| formula | space group | theory | result |
|---|---|---|---|
| HfMnMgSe4 | Imma, #74 | r2SCAN | rms displacement at 298 K (Mg, a) 0.125 Å; rms displacement at 298 K (Mg, b) 0.109 Å; rms displacement at 298 K (Mg, c) 0.114 Å; rms displacement at 298 K (Mn, a) 0.124 Å; rms displacement at 298 K (Mn, b) 0.127 Å; rms displacement at 298 K (Mn, c) 0.154 Å |
| SrMg2FeH8 | P-3m1 | r2SCAN | rms displacement at 298 K (Sr, c) 0.083 Å; rms displacement at 298 K (Sr, perpendicular to c) 0.098 Å; rms displacement at 298 K (Mg, c) 0.091 Å; rms displacement at 298 K (Mg, perpendicular to c) 0.087 Å; rms displacement at 298 K (Fe, c) 0.078 Å; rms displacement at 298 K (Fe, perpendicular to c) 0.064 Å |
| Ca3GeO4Cl2 | Pnma, #62 | r2SCAN | rms displacement at 298 K (O, a) 0.104 Å; rms displacement at 298 K (O, b) 0.091 Å; rms displacement at 298 K (O, c) 0.097 Å; rms displacement at 298 K (Cl, a) 0.138 Å; rms displacement at 298 K (Cl, b) 0.174 Å; rms displacement at 298 K (Cl, c) 0.139 Å |
| RuGdO4 | C2/c, #15 | r2SCAN | rms displacement at 298 K (Gd, a) 0.065 Å; rms displacement at 298 K (Gd, b) 0.066 Å; rms displacement at 298 K (Gd, c) 0.069 Å; rms displacement at 298 K (Ru, a) 0.055 Å; rms displacement at 298 K (Ru, b) 0.058 Å; rms displacement at 298 K (Ru, c) 0.051 Å |
| Ba5Gd8Zn4O21 | I4/m | r2SCAN | rms displacement at 298 K (Ba, c) 0.087 Å; rms displacement at 298 K (Ba, perpendicular to c) 0.089 Å; rms displacement at 298 K (Gd, c) 0.065 Å; rms displacement at 298 K (Gd, perpendicular to c) 0.065 Å; rms displacement at 298 K (Zn, c) 0.077 Å; rms displacement at 298 K (Zn, perpendicular to c) 0.075 Å |
| CaGe3 | I4/mmm | r2SCAN | rms displacement at 298 K (Ca, c) 0.095 Å; rms displacement at 298 K (Ca, perpendicular to c) 0.113 Å; rms displacement at 298 K (Ge, c) 0.103 Å; rms displacement at 298 K (Ge, perpendicular to c) 0.111 Å |
| KLaGeS4 | P21 | r2SCAN+rVV10 | rms displacement at 298 K (Ge, a) 0.100 Å; rms displacement at 298 K (Ge, b) 0.108 Å; rms displacement at 298 K (Ge, c) 0.114 Å; rms displacement at 298 K (S, a) 0.120 Å; rms displacement at 298 K (S, b) 0.136 Å; rms displacement at 298 K (S, c) 0.120 Å |
| Al2GeO4(OH)2 | C2/c | r2SCAN | rms displacement at 298 K (O, a) 0.072 Å; rms displacement at 298 K (O, b) 0.070 Å; rms displacement at 298 K (O, c) 0.076 Å; rms displacement at 298 K (H, a) 0.138 Å; rms displacement at 298 K (H, b) 0.152 Å; rms displacement at 298 K (H, c) 0.210 Å |
| KInC2O6 | R-3, #148 | r2SCAN | rms displacement at 298 K (K, c) 0.113 Å; rms displacement at 298 K (K, perpendicular to c) 0.131 Å; rms displacement at 298 K (In, c) 0.111 Å; rms displacement at 298 K (In, perpendicular to c) 0.082 Å; rms displacement at 298 K (C, c) 0.111 Å; rms displacement at 298 K (C, perpendicular to c) 0.089 Å |
| Be2BO4H | Pbca, #61 | r2SCAN | rms displacement at 298 K (Be, a) 0.068 Å; rms displacement at 298 K (Be, b) 0.077 Å; rms displacement at 298 K (Be, c) 0.076 Å; rms displacement at 298 K (H, a) 0.146 Å; rms displacement at 298 K (H, b) 0.142 Å; rms displacement at 298 K (H, c) 0.144 Å |
| AlAuY | Pnma, #62 | r2SCAN | rms displacement at 298 K (Y, a) 0.079 Å; rms displacement at 298 K (Y, b) 0.087 Å; rms displacement at 298 K (Y, c) 0.085 Å; rms displacement at 298 K (Au, a) 0.089 Å; rms displacement at 298 K (Au, b) 0.076 Å; rms displacement at 298 K (Au, c) 0.082 Å |
| Ba2GeTe2S2 | P21/m | r2SCAN+rVV10 | rms displacement at 298 K (Ba, a) 0.129 Å; rms displacement at 298 K (Ba, b) 0.120 Å; rms displacement at 298 K (Ba, c) 0.107 Å; rms displacement at 298 K (Ge, a) 0.106 Å; rms displacement at 298 K (Ge, b) 0.106 Å; rms displacement at 298 K (Ge, c) 0.107 Å |
| TiNiTeO6 | P-31c, #163 | r2SCAN+U | rms displacement at 298 K (O, c) 0.075 Å; rms displacement at 298 K (O, perpendicular to c) 0.072 Å |
| ZrPdF6 | P-31c, #163 | r2SCAN | rms displacement at 298 K (Pd, c) 0.093 Å; rms displacement at 298 K (Pd, perpendicular to c) 0.101 Å; rms displacement at 298 K (Zr, c) 0.088 Å; rms displacement at 298 K (Zr, perpendicular to c) 0.098 Å; rms displacement at 298 K (F, c) 0.139 Å; rms displacement at 298 K (F, perpendicular to c) 0.133 Å |
| GaCoHf | P-62m, #189 | r2SCAN | rms displacement at 298 K (Hf, c) 0.061 Å; rms displacement at 298 K (Hf, perpendicular to c) 0.070 Å; rms displacement at 298 K (Co, c) 0.074 Å; rms displacement at 298 K (Co, perpendicular to c) 0.066 Å; rms displacement at 298 K (Ga, c) 0.080 Å; rms displacement at 298 K (Ga, perpendicular to c) 0.069 Å |
| AlAgSiSe4 | I-4, #82 | r2SCAN+rVV10 | rms displacement at 298 K (Se, c) 0.112 Å; rms displacement at 298 K (Se, perpendicular to c) 0.107 Å |
| Sn2CuZr | P4/nmm, #129 | r2SCAN | rms displacement at 298 K (Zr, c) 0.080 Å; rms displacement at 298 K (Zr, perpendicular to c) 0.077 Å; rms displacement at 298 K (Cu, c) 0.102 Å; rms displacement at 298 K (Cu, perpendicular to c) 0.131 Å; rms displacement at 298 K (Sn, c) 0.115 Å; rms displacement at 298 K (Sn, perpendicular to c) 0.080 Å |
| TiMg3BaN4 | Cm, #8 | r2SCAN | rms displacement at 298 K (Ti, a) 0.060 Å; rms displacement at 298 K (Ti, b) 0.058 Å; rms displacement at 298 K (Ti, c) 0.058 Å; rms displacement at 298 K (N, a) 0.078 Å; rms displacement at 298 K (N, b) 0.071 Å; rms displacement at 298 K (N, c) 0.077 Å |
| Y2BaSi3O10 | P21/m, #11 | r2SCAN | rms displacement at 298 K (Ba, a) 0.090 Å; rms displacement at 298 K (Ba, b) 0.101 Å; rms displacement at 298 K (Ba, c) 0.084 Å; rms displacement at 298 K (Y, a) 0.078 Å; rms displacement at 298 K (Y, b) 0.074 Å; rms displacement at 298 K (Y, c) 0.069 Å |
| C2H8ONI | P-1, #2 | r2SCAN+rVV10 | rms displacement at 298 K (C, a) 0.196 Å; rms displacement at 298 K (C, b) 0.171 Å; rms displacement at 298 K (C, c) 0.181 Å; rms displacement at 298 K (H, a) 0.248 Å; rms displacement at 298 K (H, b) 0.235 Å; rms displacement at 298 K (H, c) 0.241 Å |
| Er2(C2O4)(HPO3)2·4H2O | P-1, #2 | r2SCAN | rms displacement at 298 K (C, a) 0.116 Å; rms displacement at 298 K (C, b) 0.097 Å; rms displacement at 298 K (C, c) 0.100 Å; rms displacement at 298 K (P, a) 0.071 Å; rms displacement at 298 K (P, b) 0.079 Å; rms displacement at 298 K (P, c) 0.099 Å |
| Li2MgGeO4 (lithium magnesium germanate) | Pmn21, #31 | r2SCAN | rms displacement at 298 K (Li, a) 0.101 Å; rms displacement at 298 K (Li, b) 0.097 Å; rms displacement at 298 K (Li, c) 0.105 Å; rms displacement at 298 K (Mg, a) 0.074 Å; rms displacement at 298 K (Mg, b) 0.085 Å; rms displacement at 298 K (Mg, c) 0.088 Å |
| Gd3NbO7 | P-1 | r2SCAN | rms displacement at 298 K (Gd, a) 0.066 Å; rms displacement at 298 K (Gd, b) 0.069 Å; rms displacement at 298 K (Gd, c) 0.072 Å; rms displacement at 298 K (Nb, a) 0.057 Å; rms displacement at 298 K (Nb, b) 0.064 Å; rms displacement at 298 K (Nb, c) 0.071 Å |
| Ba3NiSb2O9 | P63/mmc | r2SCAN+U | rms displacement at 298 K (Ba, c) 0.091 Å; rms displacement at 298 K (Ba, perpendicular to c) 0.081 Å; rms displacement at 298 K (Ni, c) 0.068 Å; rms displacement at 298 K (Ni, perpendicular to c) 0.070 Å; rms displacement at 298 K (Sb, c) 0.057 Å; rms displacement at 298 K (Sb, perpendicular to c) 0.061 Å |
| ordered Mg0.75Cd0.125Zn0.125O | P4/mmm, #123 | r2SCAN | rms displacement at 298 K (Mg, c) 0.069 Å; rms displacement at 298 K (Mg, perpendicular to c) 0.071 Å; rms displacement at 298 K (Cd, c) 0.066 Å; rms displacement at 298 K (Cd, perpendicular to c) 0.056 Å; rms displacement at 298 K (Zn, c) 0.058 Å; rms displacement at 298 K (Zn, perpendicular to c) 0.074 Å |
| C4H14F2N2O10P2U2 | P-1, #2 | r2SCAN+rVV10 | rms displacement at 298 K (P, a) 0.147 Å; rms displacement at 298 K (P, b) 0.092 Å; rms displacement at 298 K (P, c) 0.118 Å; rms displacement at 298 K (O, a) 0.163 Å; rms displacement at 298 K (O, b) 0.138 Å; rms displacement at 298 K (O, c) 0.167 Å |
| RbFe2Se3 | Cmcm | r2SCAN+rVV10 | rms displacement at 298 K (Se, a) 0.136 Å; rms displacement at 298 K (Se, b) 0.148 Å; rms displacement at 298 K (Se, c) 0.117 Å |
| CoHfP | Pnma, #62 | r2SCAN | rms displacement at 298 K (P, a) 0.057 Å; rms displacement at 298 K (P, b) 0.055 Å; rms displacement at 298 K (P, c) 0.065 Å |
| AlScZn3O6 | R3m, #160 | r2SCAN | rms displacement at 298 K (O, c) 0.072 Å; rms displacement at 298 K (O, perpendicular to c) 0.075 Å |
| YNiIn2 | Cmcm | r2SCAN | rms displacement at 298 K (Y, a) 0.088 Å; rms displacement at 298 K (Y, b) 0.087 Å; rms displacement at 298 K (Y, c) 0.089 Å; rms displacement at 298 K (Ni, a) 0.084 Å; rms displacement at 298 K (Ni, b) 0.098 Å; rms displacement at 298 K (Ni, c) 0.087 Å |
| Ti3O5 | C2/m | r2SCAN+U | rms displacement at 298 K (Ti, a) 0.065 Å; rms displacement at 298 K (Ti, b) 0.065 Å; rms displacement at 298 K (Ti, c) 0.064 Å; rms displacement at 298 K (O, a) 0.073 Å; rms displacement at 298 K (O, b) 0.078 Å; rms displacement at 298 K (O, c) 0.073 Å |
| ZnNaHP2O7 | P-1, #2 | r2SCAN | rms displacement at 298 K (O, a) 0.098 Å; rms displacement at 298 K (O, b) 0.101 Å; rms displacement at 298 K (O, c) 0.103 Å |